We ran PBEsol on neutral interstitial O in tetragonal W3TaSi8 [No. 123] (relative to the pure elements, supercell of 24 atoms) and found that its ΔE_f is 0.52 eV.
When rutile VO2 is calculated with r²SCAN, the net spin moment is 0.33 μ_B/atom.
When the (001) surface of LiAlO2 [P41212] (6.3 Å film) is calculated with PBE, the ionization potential (IP) is 6.31 eV.
We ran r²SCAN+rVV10 on Hf substituting for Bi in rhombohedral Ge2BiSbTe5 [No. 160] (1/4 substitution) and found that its lattice parameter a is 4.227 Å, its c is 53.92 Å, its ⟨d_NN⟩ (dopant site, 6-fold coordination) is 2.915 Å and its volume change per atom is -0.573 %.
We ran PBE on cubic CdNa6Cl8 [No. 225] and found that its mean atomic volume is 24.5 Å^3/atom.
In the lab, bulk Zr (phase not stated) shows a band gap of 0 eV (a metal, no gap). When the (001) surface plane of face-centered cubic Zr (4.5 Å slab) is calculated with WC, the computed band gap E_g is 0.00 eV.
We ran LDA on the (10-10) surface of Ca3Ag3P2As [P-62m] (18.1 Å film) (remark: doubtful: it includes the strain energy of another functional's geometry) and found that its surface energy σ is 1.23 J m-2.
We ran PBE on a free-standing 2D crystal of ordered Hf0.25Zr0.75SnS2Se2 and found that its formation energy per atom is -0.86 eV atom⁻¹.
We ran PBE on AlBAs2 [R3m] and found that its mean atomic volume is 18.7 Å^3/atom.
When tetragonal Sn2RuPdLa [No. 119] is calculated with PET-MAD-S 1.6 (machine-learned potential), the Voigt–Reuss–Hill shear modulus is 11.08 GPa, the isotropic Young's modulus in the Voigt–Reuss–Hill (VRH) scheme is 31.88 GPa, the elastic constant C11 is 87.83 GPa, the elastic constant C12 is 84.43 GPa, the elastic constant C13 is 79.47 GPa and the elastic constant C33 is 119.2 GPa.
We ran PBE on Pt substituting for Mn in triclinic MnNaO2 [No. 2] (1/8 substitution) and found that its computed largest gap near E_F is 1.027 eV and its computed energy gap between occupied and unoccupied states is 0.232 eV.
We ran HSE06 on the (11-20) surface plane of rhombohedral ordered TlCl0.5Br0.5 [No. 166] (6.8 Å slab) and found that its ionization potential (IP) is 5.76 eV.